Calculated properties

1. α-In2Se3-structured AlInS2Se monolayer ordered S-Al-Se-In-S from its bottom face, relaxed from a polar starting structure with the fourfold-coordinated metal at the bottom and the sixfold-coordinated one on top: r2SCAN+rVV10 (remark: another form is lower than the polar one) lattice constant 3.782 Å
2. wurtzite ZnO (space group P63mc), F on O's site next to a vacancy of Zn, net spin 1 μB at charge 0 and 0 μB at charge -1: HSE06 + one-dimensional multiphonon theory (remark: such values missed their lab check badly, and real capture can be far faster) electron capture cross section by direct multiphonon emission at 300 K for the defect in charge state 0 8.4e-19 cm², electron capture cross section by direct multiphonon emission at 150 K for the defect in charge state 0 1.6e-19 cm², electron capture cross section by direct multiphonon emission at 450 K for the defect in charge state 0 2.6e-18 cm², nonradiative electron capture coefficient at 300 K, direct multiphonon emission, for a center initially in charge state 0 2e-11 cm³/s, apparent activation energy for thermally activated electron capture, from σn(T) near 300 K, capture at charge 0 0.07 eV
3. a-HfO2 with OH coverage of 6.7 nm⁻², Cl atom (bonded to Al; accepting an H bond from O) of intact adsorbed AlMeCl2, surface coverage 0.84 nm⁻²: r2SCAN ΔSCF on r2SCAN+rVV10 geometries (remark: not checked against measurements; one small patch, and a learned potential made the glass; partly dissociated, with a bond stretched by over 18%) core-level Cl 2p3/2 binding-energy shift (relative to Cl bonded to Al in gaseous AlMeCl2) -2.90 eV, initial-state part of the Cl 2p3/2 shift (relative to Cl bonded to Al in gaseous AlMeCl2) -1.60 eV, final-state (screening) part of the Cl 2p3/2 shift (relative to Cl bonded to Al in gaseous AlMeCl2) -1.30 eV
4. amorphous GaZnO_x (Ga/Zn = 1/2), O atom (neighbours Zn at 1.93 Å (which has 2 O), Zn at 1.94 Å (4 O), Ga at 2.04 Å (4 O), Zn at 2.14 Å (4 O); 2.66 Å from the defect) at an O vacancy holding one H (charge 0; as H on metal; the missing O was bonded to 1 Ga and 3 Zn; nearest metals Ga at 2.0 Å, Zn at 2.0 Å, Zn at 2.5 Å, Zn at 2.5 Å and Zn at 2.8 Å): HSE06 on r2SCAN geometries (remark: a learned potential made the glass; this form is never the stable one in HSE06) local s spin magnetization inside the PAW sphere 0.003 electrons, spin-up minus spin-down p occupancy of the atom's PAW sphere 0.041 electrons
5. O-covered Ir(111) (0.25 ML, fcc sites, 2×2), O atom (bonded to C and Ti, and to Ir of the surface; one of 3 alike) of intact adsorbed Ti(OMe)4, surface coverage 0.98 nm⁻²: r2SCAN ΔSCF on r2SCAN+rVV10 geometries (remark: its lab check passed, but had no case like this; a bond of the surface opens) O 1s binding energy (referenced to the Fermi level, calibrated to one measured line) 530.77 eV
6. Si (space group Fd-3m), Ni on Si's site at the Frank partial of vacancy type, Burgers vector 1/3⟨111⟩, line along ⟨110⟩, fault plane (111), core structure: 5/7 ring, with every atom fourfold, one defect per 15.4 Å of line: r²SCAN shortest interatomic distance from Ni in the bulk crystal (charge state -1) 2.25 Å, Löwdin atomic charge on Ni in the bulk (q = -1) 0.61 e, Hirshfeld magnetic moment of Ni in the bulk in charge state -1 1.00 μ_B
7. α-cristobalite SiO2(101) with 4.9 Q³ silanols/nm², Sn atom (in C6H18SbSi2Sn; bonded to Sb, and to O of the surface) of the adsorbed product of the step O-SnCl* + Sb(SiMe3)3 → O-Sn(Sb(SiMe3)2)* + SiMe3Cl (earlier: SnCl2 binds at O-H and loses Cl as HCl), surface coverage 0.61 nm⁻²: r2SCAN ΔSCF on r2SCAN+rVV10 geometries (remark: not checked against measurements; the product may have lower forms) Sn 3d5/2 XPS shift due to initial-state effects, relative to Sn with 2 bonded Cl neighbors in SnCl2 vapor -1.07 eV
8. amorphous In-Ga oxide (In:Ga = 1:5), O atom (bonded to 3 Ga; 2.63 Å from the defect) at an O vacancy with one H 3.2 Å away (charge -1; as H on metal; the missing O was bonded to 3 Ga; the metals nearest to the vacant site are Ga at 1.6 Å, In at 1.8 Å, Ga at 2.1 Å, Ga at 3.1 Å and Ga at 3.4 Å): r²SCAN (remark: such values missed their lab check; a learned potential made the glass; metals trap two of the electrons, and in HSE06 such forms are almost never as stable as charge +1) ¹⁷O quadrupolar coupling constant C_Q 5.88 MHz, quadrupolar asymmetry 0.43
9. amorphous InZnO_x (In/Zn = 5/1), In atom (neighbours O at 2.09, 2.15, 2.21, 2.24, 2.26 and 2.45 Å; nearest metal In at 3.15 Å; 2.52 Å from the defect) at an O vacancy (charge +2; the missing O was bonded to 3 In; nearest metals In at 2.3 Å, In at 2.5 Å, In at 3.2 Å, In at 3.6 Å and In at 3.7 Å): r²SCAN (remark: not checked against measurements; a learned potential made the glass; includes a lasting rearrangement of the glass; without the cell's charged background, about 0.2 eV higher per unit of positive charge; with the core hole its sign may differ) initial-state chemical shift of the In 1s binding energy from its mean in the defect-free film 0.38 eV, change in the atom's initial-state In 1s binding energy on introducing the defect 0.53 eV
10. Ge–Si bond oxidation in Ge(OH)F2-SiH3 (SiGe model cluster) by aqueous HO2⁻, 3 extra explicit H2O, [etchant] = 1 M, multistep oxidation pathway: LC-ωPBE-D3(BJ)/SMD//B3LYP-D4 (remark: this method missed its lab check; the change with temperature is unreliable; ωB97M-V's barriers for Ge and SiGe are far above those from measured etch rates) log10 of the reaction rate per bond in 1/s from the Eyring equation at 80 °C with 1 M etchant -1.6
11. NiSi(010) surface step SiH3F(ad) → SiH2F(ad) + H(ad) (Ni/Si-terminated, cell edges b < a < c): harmonic transition-state theory on rev-vdW-DF2 (remark: this method missed its lab check on barriers; the barrier may be too low, as DFT didn't follow the whole path) log10 of the forward rate constant in s⁻¹ at 200 °C 12.1, log10 of the forward rate constant in s⁻¹ at 300 °C 12.3, log10 of the forward rate constant in s⁻¹ at 400 °C 12.4, log10 of the probability of reaction per surface impingement from the gas at 300 °C 0.0
12. trisilylamine adsorbed on bare GaAs(110), coverage 0.74 per nm², intact: r2SCAN+rVV10 closest bonding distance of adsorbate H to surface Ga 2.08 Å, largest Si-H bond length change upon adsorption 0.035 Å, largest Si-N bond length change upon adsorption 0.024 Å
13. Si dangling bond (backed by three C) with added SH near the interface of nitrided SiO2 on the polar faces of 4H-SiC, depth 0.7 Å into 4H-SiC measured from interface 1, the (0001) Si face of 4H-SiC facing nitrided SiO2: HSE (remark: one site in one model; the site was built around H, so may be tight; a lower structure may be missing; its depth differs with its charge; not checked against measurements) free-radical SH binding energy (positive for binding), total charge 0 unchanged 3.14 eV, binding energy (positive if bound) relative to a free SH radical (Fermi level at the VBM of 4H-SiC) 1.60 eV, binding energy (positive if bound) relative to a free SH radical (Fermi level at mid-gap of 4H-SiC) 3.14 eV, binding energy (positive if bound) relative to a free SH radical (Fermi level at the CBM of 4H-SiC) 2.84 eV
14. polar orthorhombic (Pca21) HfO2 with Y on 12.5% of the cation sites and W on 6.25% of the cation sites, stress-free, one Hf26Y4W2O64 SQS, homogeneous ferroelectric reversal, oxygen shifting across the cation planes via the Pbcm phase: r2SCAN+rVV10 (remark: not checked against measurements) switching barrier Eb 174.8 meV per formula unit, energy difference between the reversed and initial states at fixed dopant positions 1.8 meV per formula unit, spontaneous polarization Ps (half the switched charge along c) 70.8 μC/cm²
15. the gas-phase abstraction MoHCp(CO)3 + CH3 → MoCp(CO)3 + CH4: transition-state theory with Eckart tunneling on ωB97M-V//ωB97X-D3(BJ) (remark: not checked against measurements; overstated, as the saddle lies below the reactants) log10 rate constant (cm3 molecule-1 s-1, 100 °C, high-P limit) -12.9, log10 rate constant (cm3 molecule-1 s-1, 200 °C, high-P limit) -12.8, log10 rate constant (cm3 molecule-1 s-1, 300 °C, high-P limit) -12.7, log10 rate constant (cm3 molecule-1 s-1, 400 °C, high-P limit) -12.6
16. clean, dimerized Si0.5Ge0.5(100) with p(2x2) dimer buckling, reacted H2O2 (split into OH (on Ge and Si) and OH (on Si)), surface coverage 0.82 nm⁻²: r2SCAN on r2SCAN+rVV10 geometries (remark: one random arrangement of the alloy; other products may be lower) change in vacuum level on adsorption (after minus before) -0.30 eV
17. protolytic elimination of HCl from Sn(OH)Cl + H2O to form Sn(OH)2 in the gas phase: CCSD(T)//ωB97X-D3(BJ) ΔH_rxn at 298 K 61.4 kJ/mol
18. wurtzite AlN (space group P6_3mc), Ga_Al-N_i pair, charge state -3: r²SCAN (remark: such values missed their lab check) mean N 1s BE shift vs. defect-free bulk in the initial-state approximation (3 atoms 3.5 Å from the defect centre, lower-valued of 2 groups at this distance) -1.98 eV, initial-state N 1s core-level binding energy shift relative to the pristine crystal for an atom 3.5 Å from the defect center (higher value of 2 inequivalent site types at that distance) -1.92 eV
19. Cu (space group Fm-3m), cleavage through a sheet of In on Cu sites in the (100) plane, 3.92 In per nm² or 1 per 4 primitive cells of the plane, neutral cell, cut between atomic planes 1.79 Å apart: r2SCAN+rVV10 on r2SCAN geometries (remark: the same calculation in r2SCAN missed its lab check) change in relaxed ideal work of fracture per In atom (energy at the new surface minus that in the bulk, negative if embrittling) -1.29 eV, relative shift of the relaxed separation work from the pure-crystal value -19.9 %
20. Ti(N(CH3)2)4 adsorbed on Si-terminated C54-TiSi2(111) precovered with 3.9 N(CH3)2 per nm², lateral cell area: 1.82 nm²: rev-vdW-DF2 (remark: this method missed its lab check on clean surfaces; the search may have missed a lower arrangement of the layer; it binds differently on the clean surface) adsorption energy relative to that on the clean surface (positive = destabilized) 1.26 eV
21. thermal ALD of MoSi2 on Mo/Si-terminated tetragonal MoSi2(110) from MoBr4, then Si2Cl6, then H2, doses: 10 Pa for 2 s then 100 Pa for 10 s then 100 Pa for 10 s, with 5 s purges: a mean-field microkinetic model on r2SCAN+rVV10//rev-vdW-DF2 (worse than guessing on published processes) (remark: this model missed its lab check; growth from the precursor alone may be false; some by-products' volatility is assumed) lower limit of the ALD temperature window (scanned from 50 to 400 °C) 225 °C
22. ZrHfO4 (space group Pc), v_Hf defect, net magnetization 1 μB (q = -1), 0 μB (q = -2): HSE06 + one-dimensional multiphonon theory (remark: the host also self-traps holes; from an extrapolated curve; near or past the s-wave limit, so it only shows fast capture; such values missed their lab check badly, and real capture can be far faster) hole-capture cross section of the -2 charge state at 300 K, direct multiphonon process 2.5e-14 cm², hole-capture cross section of the -2 charge state at 150 K, direct multiphonon process 3.5e-14 cm², hole-capture cross section of the -2 charge state at 450 K, direct multiphonon process 2.2e-14 cm², Cp (300 K, direct multiphonon capture, defect charge q = -2 before capture) 1.8e-07 cm³/s, thermal activation energy of σp near 300 K, hole capture by the defect in charge state -2 -0.01 eV
23. layer of atomically adsorbed F on the Ti5Si3(0001) face terminated by both Si and Ti, 10.4 × 10¹⁴ F atoms/cm²: BEEF-vdW on rescaled rev-vdW-DF2 geometries (remark: the same calculation in rev-vdW-DF2 missed its lab check on pure metals; metastable, as a structure with one of the layer's atoms under the surface lies lower) average F adsorption energy referenced to gaseous HF less half a H2 molecule, negative if exothermic -1.36 eV
24. the reactant complex of the gas-phase protolysis BCl(OH)2 + H2O → B(OH)3 + HCl, singlet: ωB97X-D3(BJ) H-Cl bond distance (bond that forms during the reaction) 2.62 Å, Mayer bond order for the hydrogen–chlorine bond established in the course of the reaction 0.04